Computed values

formula	space group	case	measured	method	remark	result
Al2CS	P3m1	-	-	PET-OMat-S (machine-learned potential)	-	Hill-averaged shear modulus GH 58.38 GPa; Young's modulus E in the Hill approximation 143.9 GPa; elastic stiffness coefficient c11 218.7 GPa; elastic stiffness coefficient c12 65.21 GPa; elastic stiffness coefficient c13 27.53 GPa; elastic stiffness coefficient c33 152.0 GPa
ordered Sr0.5Ca0.5RuO3	I-42m	+1% biaxial strain in the (001) plane, other dimensions held	-	DFT-PBE	-	density of electronic states g(E) within roughly 0.2 eV on either side of the Fermi level 0.466 states/eV per atom; spin polarization near EF -47.82 %; largest local magnetic moment (spin contribution) 1.352 Bohr magnetons; strain energy per atom 2.464 meV per atom; average of the two in-plane principal stresses (tension taken as positive) 3.483 GPa
Cd3Zn3SSe5	P3m1	-	-	PET-OMAD-S (machine-learned potential)	-	formation energy per atom -0.60 eV/atom
Na2CoHfO4	C2/m	-	-	DFT-PBE	-	CBM effective mass 4.32 m0
ZrSSe	P3m1	-	-	PBE+D3(BJ)	-	bulk modulus K 39 GPa
BaTiO3	P63/mmc	-	BaTiO3 (P4mm): formation enthalpy -1659.8 kJ/mol (298 K)	rev-vdW-DF2	doubtful: it includes the strain energy of another functional's geometry	formation energy per atom -3.19 eV/atom
LiRuN	P63mc	-	-	DFT-PBEsol	doubtful	εs 28.9
CaPb2TeO6	Fm-3m	-	-	DFT-PBE	-	atomic volume 14.7 A^3/atom